Computed values

With binary-encounter-Bethe (BEB) theory on Hartree-Fock orbitals with an ωB97M-V threshold, we obtain for gaseous C3F3 (name: trifluoropropargyl radical) a total electron-impact ionization cross section at the peak of 7.32 Å².
With binary-encounter-Bethe (BEB) theory on Hartree-Fock orbitals with an ωB97M-V threshold, we obtain for gaseous SiH2(CO) (name: carbonyldihydridosilicon) (remark: not checked against measurements) a total electron-impact ionization cross section at the peak of 6.87 Å² and an E(σ_max) for electron-impact ionization of 67 eV.
Calculations on gaseous WOCl (name: chlorooxotungsten) with binary-encounter-Bethe (BEB) theory on Hartree-Fock orbitals with an ωB97M-V threshold (remark: not checked against measurements; Hartree-Fock's electronic state may differ from DFT's) yield a total electron-impact ionization cross section at the peak of 8.75 Å² and an E(σ_max) for electron-impact ionization of 77 eV.
Calculations on gaseous hfac (name: the neutral radical of the hexafluoroacetylacetonato ligand) with binary-encounter-Bethe (BEB) theory on Hartree-Fock orbitals with an ωB97M-V threshold yield a total electron-impact ionization cross section at the peak of 14.6 Å².